formula	space group	system	measured	method	result
orthorhombic SrSnO<sub>3</sub>	Pnma	-	a = 4.03 Å (perovskite, on the paper's own axes), density = 6.434 g/cm³ (perovskite, from unit-cell volume)	HSE06	lattice constant a 5.724 Å; lattice constant b 8.073 Å; lattice constant c 5.706 Å; density 6.406 g/cm³; mean distance to the nearest neighbour 2.148 Å; shortest distance between two atoms 2.057 Å
Y<sub>2</sub>CoZn(110) surface	Fm-3m	12.0 Å film	-	r2SCAN+rVV10	work function 3.42 eV